Simulation summary

[r²SCAN+U] Cr2TlF5 in Immm: net moment = 0.0 μB/atom
[r²SCAN+rVV10] Fe2CuO2Cl4 in P4_2/m: net moment = 0.0 μB/atom
[HSEsol] CdRbAs in P6_3/mmc: net moment = 0.0 μB/atom
[r²SCAN] Rb8Fe2Au7As2 in I4/mmm: net moment = 0.0 μB/atom